{"compound": "calcium pyrotantalate", "space_group": "P21", "method": "DFT (r2SCAN)", "ρ [g/cc]": 6.55, "formation energy with respect to competing phases [meV per atom]": -8, "cohesion energy [eV atom⁻¹]": 6.94}
{"compound": "antiperovskite Ce3AlN", "space_group": "Pm-3m", "system": "(100) surface", "method": "DFT (r2SCAN)", "surface formation energy [J/m^2]": 1.0}
{"compound": "half-Heusler MgNiSb", "space_group": "F-43m", "method": "r2SCAN+rVV10", "bulk elastic modulus [GPa]": 96}
{"compound": "Sc4ZrO", "space_group": "C2/c", "system": "(11-1) surface", "method": "r2SCAN+rVV10", "surface formation energy [J/m^2]": 1.7}
{"compound": "Al7Mg16Ag8SbTe32", "space_group": "I-42m", "method": "HSEsol", "enthalpy of formation [eV atom⁻¹]": -0.7}
{"compound": "Ta2ZrN(001) surface", "space_group": "P4/nmm", "system": "slab: large", "method": "DFT (r2SCAN)", "energy of adsorption of CO (r²SCAN meta-GGA) [eV]": -0.995}
{"compound": "CuTi15S32", "space_group": "Cm", "method": "DFT (r2SCAN)", "cell volume per atom [Å^3/atom]": 20}
{"compound": "V4NaO8", "space_group": "I4/m", "method": "DFT (r2SCAN)", "enthalpy of formation [eV atom⁻¹]": -2.6}
{"compound": "Ni9ScU2", "space_group": "R3m", "method": "DFT (r2SCAN)", "enthalpy of formation [eV atom⁻¹]": -0.3}
{"compound": "Sn7RhAg16Te8S16", "space_group": "P1", "method": "r2SCAN+rVV10", "calculated band-gap energy [eV]": 0.3}
{"compound": "Ag2MgSiS4", "space_group": "I-42m", "system": "(001) surface", "method": "the study of adsorption in HSE06+D4 (starting from r2SCAN's structures)", "H* adsorption energy ΔE_ads (hybrid DFT, HSE06+D4) [eV]": 1.63}
{"compound": "Al2InPd5", "space_group": "Cmmm", "method": "DFT (r2SCAN)", "cell volume per atom [Å^3/atom]": 15}
{"compound": "Nb2O2F3(100) surface", "space_group": "C2/c", "system": "slab: large", "method": "RPBE", "OH adsorption energy (RPBE) [eV]": -0.75, "H2O adsorption energy (RPBE) [eV]": -1.20, "RPBE adsorption energy difference (OH minus H2O) [eV]": 0.46}
{"compound": "Pb5TeS4", "space_group": "R-3m", "method": "r2SCAN+rVV10", "enthalpy of formation [eV atom⁻¹]": -0.6}
{"compound": "SnZn2S4", "space_group": "I-4", "method": "hybrid DFT (HSE06)", "cell volume per atom [Å^3/atom]": 23}
{"compound": "TaYGe", "space_group": "P4/nmm", "method": "DFT-PBEsol", "cell volume per atom [Å^3/atom]": 21}